Calculations on MgFeO$_{3}$ [R-3] (-1% biaxial strain in the (0001) plane) with DFT-PBE yield a lattice constant a of 4.904 Å, a lattice constant c of 13.85 Å, a density of 4.426 g/cm³, a mean distance to the nearest neighbour of 1.909 Å, a shortest distance from Fe to its first shell of neighbours of 1.883 Å and a longest distance from Fe to its first shell of neighbours of 1.894 Å.

Calculations on Al$_{7}$P$_{3}$As$_{2}$Sb$_{2}$ [R3m] (-3% biaxial strain in the (0001) plane) with DFT-r2SCAN yield an energy relative to the unstrained cell of 22.79 meV/atom and a mean in-plane stress, positive in tension of -5.394 GPa.

With DFT-PBEsol, we obtain for BaAl2ZrO6 [R32] a density of 5.801 g/cm³, a mean distance to the nearest neighbour of 1.996 Å, a lattice constant a of 5.349 Å and a lattice constant c of 13.12 Å.

With PW91, we obtain for Ge4SnSiN8 [R3m] (+1% biaxial strain in the (0001) plane) a calculated smallest direct gap of 1.493 eV.